First-principles data

Crystal	System	Method	Remark	E$_{seg}$ relative to a substitutional site in bulk RuAl (negative if bound) [eV]
Σ5 (310)[001] symmetric tilt coincidence-site-lattice boundary in CsCl-type RuAl with P occupying the Al site	substitutional at the most compressed Al site, one solute per 0.84 nm²	DFT (r2SCAN)	not checked against measurements	-0.49